DFT results

Pt4Ni2Si3 [Amm2]
functional: PET-OMat-S (machine-learned potential)
volume: 13.6 Å^3/atom

L21 NbRu2Al, V_Al^0 defect, 32 atoms per supercell, pure elements as reference
functional: PBE
ΔEf: 4.50 eV

LaYAl2O6 [R32, #155], V_La^0 defect, 40 atoms per supercell, pure elements as reference
functional: MACE-MPA-0+D3(BJ) (machine-learned potential)
ΔEf: 12.75 eV

CsCl-type MnHg [Pm-3m], neutral Mn-on-Hg antisite, 32-atom cell
functional: revTPSS
electronic DOS in a window of about ±0.4 eV centered on the Fermi energy: 0.624 states/eV per atom
spin polarization ratio near the Fermi energy: -8.47 %
net spin magnetization integrated over the cell: 3.803 Bohr magnetons
largest atomic spin magnetic moment: 3.962 Bohr magnetons

Chevrel-phase Mo6InSe8 [R-3, #148], Br_Se defect (3-fold site), 1 out of 16
functional: SevenNet-l3i5 (machine-learned potential)
energy of substitution: -0.09 eV

(001)-oriented RbLiF2 surface [C2/c, #15], 7.7 Å thick
functional: PBEsol
CBM depth below vacuum: 0.85 eV

CdO [Fm-3m], (001) surface, 11.9 Å film
functional: PBEsol
remark: doubtful: it includes the strain energy of another functional's geometry
surface energy σ: 0.75 J/m^2
experiment: CdO (Fm-3m): mean surface energy = 0.5 J/m² (rough surface enthalpy from heat of dissolution of powder, heat of solution calorimetry)

(11-20)-oriented LaYO3 surface [P-3m1, #164], 7.5 Å thick
functional: r2SCAN+D3(BJ)-ATM
calculated minimum direct band gap: 3.258 eV